r2SCAN run on a-InGaZnO₄ obtained at a quenching rate of 3 K ps⁻¹, O atom (bonded to 2 In, 1 Ga and 1 Zn; 2.32 Å from the defect) at an O vacancy (charge +2; the missing O was bonded to 1 In, 1 Ga and 2 Zn; nearest metals Ga at 1.9 Å, In at 2.1 Å, Zn at 2.5 Å, Zn at 2.5 Å and In at 3.7 Å) (remark: not checked against measurements; a learned potential made the glass; without the cell's charged background, about 0.2 eV higher per unit of positive charge; with the core hole its sign may differ) finished: initial-state ΔBE(O 1s) vs. the O mean in the defect-free film = 0.33 eV, initial-state O 1s core-level shift (CLS) from the same atom's binding energy in the pristine structure = 0.28 eV
LDA run on anatase TiO₂ co-doped with 2 Y and 1 W on Ti sites per 8 formula units, energetically most favorable arrangement found, stress-free cell (P1), referred to ideal anatase axes with a ≤ b, mechanically clamped single-domain response at 0 K (remark: the same calculation in r2SCAN+rVV10 missed its lab check; the anatase cell is partly reconstructed; the cell is polar, so this may be a frozen ferroelectric's response) finished: differential permittivity along b averaged over fields from −1 to +1 MV/cm = 72.4, P_ind along b (E = 1 MV/cm, stiffer sense) = 5.66 μC cm⁻², ESD at 1 MV/cm along b (stiffer bias polarity) = 2.14 J/cm³, induced polarisation along the b axis at 1 MV/cm (softer polarity) = 6.98 μC cm⁻², stored energy density at 1 MV/cm along the b axis for the softer field polarity = 2.29 J/cm³
r2SCAN + T-matrix and Boltzmann transport run on wurtzite BeO in P63mc, C on Be's site, charge +2, no free-carrier scattering, 1e20 defects/cm³, averaged over directions (remark: this method missed its lab check on dopants that give free carriers; the defect's scattering is probably a little low) finished: lattice thermal conductivity at 300 K with a boundary scattering length of 20 nm = 39.5 W m⁻¹ K⁻¹, lattice thermal conductivity at 300 K with a boundary scattering length of 100 nm = 81.2 W m⁻¹ K⁻¹, lattice thermal conductivity at 300 K with a boundary scattering length of 1000 nm = 136 W m⁻¹ K⁻¹
optB88-vdW//rev-vdW-DF2 run on the reaction CCCCHO* + O* → CCCCO* + OH* on Mo(110) (remark: the same calculation in rev-vdW-DF2 missed its lab check) finished: activation energy relative to the separately adsorbed reactants = 2.13 eV